Simulation summary

ωB97M-V//ωB97X-D3(BJ) gives the gas-phase dissociative ionization e⁻ + In(NH2)(NHtBu)2 → In(NHtBu)2 + NH2⁺ + 2 e⁻ (remark: not checked against measurements) a thermochemical threshold energy at 0 K of 14.20 eV.
r²SCAN+rVV10 on rescaled rev-vdW-DF2 geometries predicts that outward P diffusion at Al$_3$Ta(110) (Al-terminated) (P coverage 1.4 nm⁻², outward, lowest-energy site at 2.15–5 Å depth → lowest-energy surface site) (remark: not checked against measurements; metastable, as a structure with a displaced host atom lies over 1 eV lower; the saddle leads to a state with a displaced host atom; not the effective barrier, as the route passes a lower minimum that would trap the atom) has an energy of the saddle point relative to the starting site (without zero-point energy) of 0.42 eV.
DD-r²SCAN gives N on O's site next to a vacancy of O in beta-Ga2O3 [C2/m] (on the O site with 4 Ga neighbours at a mean 2.01 Å and the O site with 3 Ga neighbours at a mean 1.87 Å, net spin 1 μB at charge 0 and 0 μB at charge -1, in a metastable form at charge 0) (remark: one charge is never the lowest (negative U); the host also self-traps holes; such barriers missed their lab check, and real ones can be far lower) a Marcus capture barrier (hole capture at charge -1) of 0.50 eV.
ωB97M-V//ωB97X-D3(BJ) predicts that the gas-phase dissociation PdCpH⁺ (rearranged) → PdCp⁺ + H (remark: not checked against measurements) has a dissociation energy at 0 K of 2.99 eV.
optB88-vdW on rev-vdW-DF2 geometries predicts that an ordered monolayer of the thiol C10H5F17S (R-SH → RS* + ½ H2, R = 1H,1H,2H,2H-perfluorodecyl) on clean Ti(0001) single-crystal surface (molecular coverage 3.37 nm⁻², 1 per periodic cell) (remark: this kind of calculation missed its lab check; r2SCAN+rVV10's magnetism here may be an artefact; such changes were mostly too negative; noisy by about 0.05 eV; without spin, though the layer may be magnetic) has a change in work function on coating of -1.44 eV.
LDA + Kubo-Greenwood on PBEsol geometries gives a random distribution of Ge on the Mo sublattice of Mo (molybdenum) [#229] (mean over directions with stationary atoms, 6.0 defects for every 100 sites of the host lattice) a residual resistivity of 43.9 μΩ cm and a residual resistivity per defect concentration of 7.3 μΩ cm per % of sites.
r²SCAN on r²SCAN+rVV10 geometries gives a surface F atom (bonded to Si, and to Ti of the adsorbate; 0.1 Å above the adsorbate-free surface's top heavy atom) beside intact adsorbed Ti(NMe2)4 on 2×1-reconstructed Si(100) slab with both atoms of every dimer singly F-terminated (adsorption density 0.85 nm⁻²) (remark: partly dissociated, with a bond stretched by over 18%; at best metastable, as a reacted form is lower) a Bader charge of F (ground state) of -0.86 e and a Bader charge of F (with the core hole, counting its charge) of -0.10 e.
r²SCAN predicts that a Ga atom (with a share of the trapped electrons; neighbours O at 1.89, 1.90 and 1.90 Å; nearest metal Zn at 2.42 Å; 1.62 Å from the defect) at an O vacancy (charge 0; the missing O was bonded to 1 Ga and 3 Zn; nearest metals Zn at 1.6 Å, Ga at 1.6 Å, Zn at 2.4 Å, Zn at 2.4 Å and Ga at 3.2 Å) in a-Ga-Zn-O (cation ratio Ga:Zn = 1:5) (remark: not checked against measurements; a learned potential made the glass; with the core hole its sign may differ) has an initial-state Ga 1s binding-energy shift (relative to its element's mean in the defect-free film) of 0.12 eV and an initial-state Ga 1s binding-energy shift (relative to the same atom without the defect) of -0.11 eV.
r²SCAN gives a V$_{Ga}$ center in wurtzite gallium(III) nitride (μ$_{tot}$(q = -1) = 2 μB, μ$_{tot}$(q = -2) = 1 μB) (remark: the carrier moves to other atoms on the way, and a lower barrier may exist; such barriers missed their lab check, and real ones can be far lower) a classical capture barrier from the configuration-coordinate curves (electron capture at charge -1) of 0.56 eV and a Marcus capture barrier (electron capture at charge -1) of 0.33 eV.
RPBE//rev-vdW-DF2 gives NiCl$_2$* → NiCl* + Cl* on Ni(111) an activation barrier from the adsorbed reactant of 0.31 eV and an energy of the transition state relative to the gas-phase reactant of -1.53 eV.
HISS gives interstitial Cl near the interface of amorphous HfO2 on amorphous In3GaZn2O8 (0.3 Å into the amorphous In3GaZn2O8 from interface 2, bonded to 1 O + 1 Zn at charge +1, bonded to 2 Hf + 1 Zn at charge -1, Fermi level at the VBM of amorphous In3GaZn2O8, against Cl2 molecules) (remark: one site in one model; includes a wider rearrangement of the stack; not converged with the cell's size; not checked against measurements) a formation energy (charge +1) of 0.24 eV and a formation energy (charge 0) of 2.99 eV.
harmonic transition-state theory on rev-vdW-DF2 gives Si$_2$Cl$_6$(ad) → 2 SiCl$_3$(ad) on Si-terminated TaSi$_2$(10$\bar{1}$2), precovered with 7.9 Cl per nm² (supercell area of 1.53 nm²) (remark: this method missed its lab check on clean surfaces' barriers; the surface itself rearranges; the layer rearranges into a lower form than its reference; an adsorbed state may be short-lived; the barrier may be too high, as the path starts above the reactants' lowest state; counts from the reactant's rearranged layer; the top may be too high, as its layer is in a higher form than the reactant's; may include a further rebuilding of the surface; DFT didn't follow the whole path; may be too fast, as any rise to the separated fragments isn't counted) a log10 of the forward rate constant in s⁻¹ (200 °C) of -16.7, a log10 of the forward rate constant in s⁻¹ (300 °C) of -11.8 and a log10 of the forward rate constant in s⁻¹ (400 °C) of -8.3.
PBEsol gives the band of the C-C stretch of CH3 bonded to C (mixed with the rock of CH3 bonded to C; symmetric N-C stretch of CH bonded to two C and N; the 2nd highest in wavenumber of 4 such; one mode per cell) at the reacting site after the step SiH3(NiPr2) → SiH3* + NiPr2* on uncovered (0001) face of ruthenium (1.0 nm² surface cell) (remark: the product may have lower forms) a mean length of the stretching bonds of 1.522 Å.
LC-ωPBE-D3(BJ)/SMD//B3LYP-D4 predicts that the reaction of the HF$_2$⁻ anion with Sn(OH)$_2$F–OSn(OH)$_3$ (model compound for SnO$_2$) that cleaves the Sn–O linkage in water (3 additional explicit water molecules, 1 M etchant, pathway in which the metal first binds the incoming group) (remark: this method missed its lab check; the change with temperature is unreliable; the metal has fewer neighbors than in many solids, so may react far more easily than its film; the metal may hold too few waters; ωB97M-V's barriers on metals are below measured ones; forms with a further bridge, which can be much lower, were left out) has a log10 of the Eyring rate per bond in s⁻¹ (80 °C, 1 mol/L of etchant) of 0.1.
HSE06 gives Y$_{Zr}$-Sc$_{Zr}$ in monoclinic zirconium dioxide (charge -1, spin 1/2, about C1 symmetry, nucleus: Zr with 7 O at 2.06 to 2.19 Å, 2.18 Å from the atom with the most spin) (remark: this charge is never the stable one) a quadrupole coupling eQVzz/h of ⁹¹Zr of -26.4 MHz, a field-gradient asymmetry η of 0.57, a net spin on the atom (in its Voronoi cell) of -0.013 electrons, a net s spin on the atom (in its PAW sphere) of -0.003 electrons, a net p spin on the atom (in its PAW sphere) of -0.001 electrons and a net d spin on the atom (in its PAW sphere) of -0.011 electrons.
HSE06 ΔSCF on r²SCAN geometries predicts that an In atom (with a share of the trapped electrons; neighbours O at 2.10, 2.18 and 2.40 Å; H at 2.11 Å; nearest metal In at 2.82 Å; 1.4 Å from the defect) at an O vacancy with one H 2.6 Å away (charge -1; as H on metal; the missing O was bonded to 2 In and 1 Ga; the metals nearest to the vacant site are In at 1.4 Å, In at 1.9 Å, Ga at 2.2 Å, In at 3.4 Å and In at 3.4 Å) in a-In-Ga-O (cation ratio In:Ga = 2:1) (remark: not checked against measurements; a learned potential made the glass; metals trap two of the electrons, and in HSE06 such forms are almost never as stable as charge +1; without the cell's charged background, about 0.2 eV higher per unit of positive charge) has a core-level In 3d binding-energy shift (relative to its element's mean in the defect-free film) of -0.17 eV.
r²SCAN with semicore states gives an O atom (bonded to 1 In and 2 Zn at 1.94 to 2.09 Å) in amorphous In-Zn oxide (In:Zn = 1:3) (defect-free, quenched sample 7) (remark: such values missed their lab check; a learned potential made the glass) a quadrupole coupling C_Q of ¹⁷O of -4.70 MHz.
r²SCAN gives GaSb (F-43m) with Pb on 3.12% of the Ga sites (5.5×10²⁰ cm⁻³) (periodic array of neutral dopants, at the undoped r2SCAN+rVV10 lattice, site symmetry -43m) (remark: not checked against measurements) a mean nearest-neighbor distance of Pb of 2.893 Å, a displacement of Pb from the lattice site of 0.00 Å and a mean nearest-neighbor distance of the replaced atom in the undoped host of 2.643 Å.
PBEsol predicts that a 3-atom silver cluster supported on β-Si$_3$N$_4$(10$\bar{1}$0) bearing 4.5 NH$_2$ and 4.5 NH per square nanometre (best structure from the search, no reaction with the substrate) (remark: the same calculation in r2SCAN+rVV10 missed its lab check; may include a change of the surface itself) has an energy to detach one atom as an isolated adatom of 1.11 eV.
r²SCAN molecular dynamics predicts that the recoil ejection of Mo from the surface of monolayer of MoS2, then modified (S replaced by F: 2.9 per nm²) (kick along the outward normal to the Mo atom, which has 3 Mo-S and 3 Mo-F bonds to the surface and lies 1.51 Å below the highest atom, 1.40 nm² cell at 0 K) (remark: not checked against measurements; may be off, as the trajectory didn't conserve energy well; it probably has to squeeze past another atom) has a threshold recoil energy (at which the Mo leaves as MoF2) of 9.27 eV.
RPBE on rescaled r²SCAN geometries gives mode I cleavage on (11$\bar{2}$0) in Zn (zinc) [#194] (stepped fracture surface, lateral cell size 4.52 Å by 9.84 Å) (remark: not checked against measurements; may depend on the slab's thickness) a relaxed work of separation (both faces together, for the lowest structure found in r2SCAN) of 1.089 J/m².
r²SCAN gives the Mg impurity in the coherent twin boundary (Σ3 [1$\bar{1}$0](111) symmetric tilt) of FCC Cu (GB solute coverage = 1.51 atoms nm⁻²) (remark: this method missed its lab check; the solute's site lies off the boundary plane) a segregation energy from its most stable site in bulk Cu (negative if bound) (most stable site) of 0.00 eV.
RPBE//rev-vdW-DF2 gives an adlayer of acac on Al/Cu-terminated θ-CuAl2(101) (1.88 nm² cell, acac: acetylacetonate) (remark: not checked against measurements) a mean formation energy per adsorbate (0.5 per nm², against CH4(g), H2O(g) and H2(g)) of 5.13 eV, a mean formation energy per adsorbate (1.1 per nm², against CH4(g), H2O(g) and H2(g)) of 5.22 eV, a mean formation energy per adsorbate (1.6 per nm², against CH4(g), H2O(g) and H2(g)) of 5.27 eV, a mean formation energy per adsorbate (2.1 per nm², against CH4(g), H2O(g) and H2(g)) of 5.32 eV and a mean formation energy per adsorbate (3.2 per nm², against CH4(g), H2O(g) and H2(g)) of 5.91 eV.
rev-vdW-DF2 gives an ordered monolayer of the alcohol C12H26O (R-OH → RO* + ½ H2, R = dodecyl) on bare RuAl(110) (3.19 molecules per nm², 2 per cell) (remark: this kind of calculation missed its lab check; r2SCAN+rVV10's magnetism here may be an artefact; such changes were mostly too negative) a change in work function on coating of -1.65 eV.
HISS predicts that an As$_{Al}$ center in wurtzite aluminum nitride (μ$_{tot}$(q = +1) = 1 μB, μ$_{tot}$(q = 0) = 0 μB) (remark: one charge is never the lowest (negative U); such values missed their lab check) has a relaxation energy (charge +1, from the geometry of charge 0) of 1.54 eV and a relaxation energy (charge 0, from the geometry of charge +1) of 1.59 eV.
r²SCAN ΔSCF gives a Ga atom (neighbours O at 1.78, 1.84, 1.88 and 1.95 Å; nearest metal Ga at 2.76 Å; 2.45 Å from the defect) at an O vacancy (charge +2; the missing O was bonded to 1 In and 2 Ga; nearest metals Ga at 2.1 Å, Ga at 2.4 Å, In at 2.5 Å, Ga at 3.6 Å and Ga at 3.6 Å) in a-In-Ga-O (cation ratio In:Ga = 1:5) (remark: not checked against measurements; a learned potential made the glass; includes a lasting rearrangement of the glass; without the cell's charged background, about 0.2 eV higher per unit of positive charge) a core-level Ga 2p binding-energy shift (relative to its element's mean in the defect-free film) of 0.59 eV.
rev-vdW-DF2 gives the band of the antisymmetric Si-O stretch of O bonded to two Si (one mode per cell) at the reacting site before the step O-SiMe3* + GaMe3 → O-GaMe2* + SiMe4 (earlier: SiMe3(NMe2) binds at O-H and loses NMe2 as HNMe2) on Q³ α-cristobalite SiO$_2$(101) surface (4.9 SiOH nm⁻²) (1.6 nm² surface cell) (remark: not checked against measurements) an infrared intensity (per cell, field normal to the surface) of 310 km/mol.
RPBE//rev-vdW-DF2 gives an adlayer of CH3 on Ir(100) (1.19 nm² cell) (remark: at best metastable in rev-vdW-DF2; a forced packing, past saturation; lies above a mixture of thinner and denser layers in rev-vdW-DF2) a mean adsorption energy per adsorbate (negative if bound) (12.6 per nm²) of -0.68 eV.
DD-PBE0 on HSE06 geometries gives Ti on Hf's site next to a vacancy of O in HfSiO4 [I41/amd] (charge +1, spin 1/2, about Cs symmetry, nucleus: O with 1 Si at 1.62 Å, 1 Ti at 2.07 Å and 1 Hf at 2.29 Å, 2.07 Å from the atom with the most spin, mean of 2 alike) an isotropic ¹⁷O hyperfine coupling a of 5.11 MHz, an axial ¹⁷O hyperfine coupling b (A∥ = a + 2b) of -0.59 MHz and a net spin on the atom (in its Voronoi cell) of 0.004 electrons.
r²SCAN on HSE06 geometries gives O$_{i}$-Mo$_{In}$ in bixbyite indium(III) oxide [#206] (charge 0, spin 1/2, on the In site with 6 O at a mean 2.19 Å, about C1 symmetry, nucleus: In with 6 O at 2.12 to 2.22 Å, 3.32 Å from the atom with the most spin) (remark: the isotropic part lacks core polarization) an isotropic ¹¹⁵In hyperfine coupling a of 140 MHz and an axial ¹¹⁵In hyperfine coupling b (A∥ = a + 2b) of 1.67 MHz.
PBEsol (partly with r²SCAN force constants) + T-matrix and Boltzmann transport predicts that a Ba$_{In}$ center in ZnInGaO$_4$ (indium gallium zinc oxide) [#160] (ordered model, q = -1, n$_{def}$ = 1×10²⁰ cm⁻³, without phonon-carrier scattering) (remark: the same calculation in r2SCAN missed its lab check on dopants that give free carriers; the defect's scattering is probably a little low; the real, disordered material conducts heat much less well) has a mean phonon-defect scattering rate from the force-constant change alone (0.5 THz) of 0.022 ns⁻¹, a mean phonon-defect scattering rate from the force-constant change alone (1 THz) of 0.41 ns⁻¹, a mean phonon-defect scattering rate from the force-constant change alone (1.5 THz) of 20 ns⁻¹, a mean phonon-defect scattering rate from the force-constant change alone (2 THz) of 5.9 ns⁻¹, a mean phonon-defect scattering rate from the force-constant change alone (3 THz) of 41 ns⁻¹ and a mean phonon-defect scattering rate from the force-constant change alone (4 THz) of 45 ns⁻¹.
optB88-vdW//rev-vdW-DF2 predicts that cleavage of iodine from surface-bound SiIN(CH$_3$)$_2$, with SiN(CH$_3$)$_2$ and I both staying adsorbed, on Mo$_5$Si$_3$(110) terminated by silicon (remark: not checked against measurements) has a reaction energy (each species adsorbed separately) of -0.78 eV.